Simulation summary

* Ni<sub>6</sub>ErYSi<sub>4</sub> (space group P6/mmm, #191): DFT-PBEsol (remark: not the ground state) density 7.388 g/cc, ⟨d<sub>NN</sub>⟩ 2.427 Å, a 5.095 Å, cell parameter along the c axis 7.206 Å, average distance from Y to its 18 nearest neighbors 3.059 Å, average distance from Er to its 18 nearest neighbors 3.062 Å
* SrSiVBiO<sub>8</sub> (space group P3, #143): DFT-PBEsol density 5.257 g/cc, ⟨d<sub>NN</sub>⟩ 1.856 Å, a 5.128 Å, cell parameter along the c axis 6.985 Å, average distance from V to its 4 nearest neighbors 1.729 Å, average distance from Bi to its 4 nearest neighbors 2.002 Å
* BeMgSi<sub>2</sub>As<sub>2</sub>P<sub>2</sub> (space group C2, #5): DFT (r2SCAN) density 3.144 g/cc, ⟨d<sub>NN</sub>⟩ 2.295 Å, a 7.691 Å, cell length b 10.64 Å, cell parameter along the c axis 5.440 Å, β angle of the conventional unit cell 134.4 °
* Pt<sub>3</sub>PdFe<sub>12</sub> (space group Im-3m, #229): DFT-PBEsol density 11.41 g/cc, ⟨d<sub>NN</sub>⟩ 2.594 Å, a 7.345 Å, average distance from Pt to its 12 nearest neighbors 2.598 Å, average distance from Pd to its 12 nearest neighbors 2.594 Å
* Nb8Co (space group I4/mmm): DFT (r2SCAN) density 8.651 g/cc, ⟨d<sub>NN</sub>⟩ 2.765 Å, a 9.675 Å, cell parameter along the c axis 3.290 Å, average distance from Nb to its 14 nearest neighbors 3.005 Å
* ZnMgGeO<sub>4</sub> (space group Cm, #8): DFT (r2SCAN) density 4.530 g/cc, ⟨d<sub>NN</sub>⟩ 1.811 Å, a 10.25 Å, cell length b 6.140 Å, cell parameter along the c axis 7.340 Å, β angle of the conventional unit cell 134.1 °
* Ti8Fe3CoIn4 (space group P1): DFT (r2SCAN) density 6.693 g/cc, ⟨d<sub>NN</sub>⟩ 2.463 Å, a 6.171 Å, cell length b 6.371 Å, cell parameter along the c axis 7.626 Å, average distance from Co to its 9 nearest neighbors 2.547 Å
* ordered Nb<sub>3</sub>Sn<sub>0.5</sub>Ge<sub>0.5</sub>C (space group Amm2, #38): DFT (r2SCAN) density 8.286 g/cc, ⟨d<sub>NN</sub>⟩ 2.309 Å, a 8.512 Å, cell length b 3.329 Å, cell parameter along the c axis 10.93 Å, average distance from Sn to its 8 nearest neighbors 2.859 Å
* Ba2STe (space group Pmmn): DFT (r2SCAN) density 4.689 g/cc, ⟨d<sub>NN</sub>⟩ 3.265 Å, a 4.721 Å, cell length b 6.804 Å, cell parameter along the c axis 9.576 Å, average distance from S to its 6 nearest neighbors 3.288 Å
* La3Y2Bi4Sb (space group Imm2): DFT (r2SCAN) density 7.482 g/cc, ⟨d<sub>NN</sub>⟩ 3.227 Å, a 4.602 Å, cell length b 6.518 Å, cell parameter along the c axis 22.97 Å, average distance from La to its 6 nearest neighbors 3.275 Å
* ordered MgGeSb<sub>0.5</sub>AsP<sub>0.5</sub> (space group C2, #5): hybrid DFT (HSE06) density 4.061 g/cc, ⟨d<sub>NN</sub>⟩ 2.448 Å, a 12.58 Å, cell length b 6.010 Å, cell parameter along the c axis 6.038 Å, β angle of the conventional unit cell 117.2 °
* Ag<sub>3</sub>CuGe<sub>2</sub>S<sub>6</sub> (space group P1, #1): DFT (r2SCAN) density 4.757 g/cc, ⟨d<sub>NN</sub>⟩ 2.291 Å, a 6.523 Å, cell length b 6.674 Å, cell parameter along the c axis 6.862 Å, average distance from Cu to its 4 nearest neighbors 2.301 Å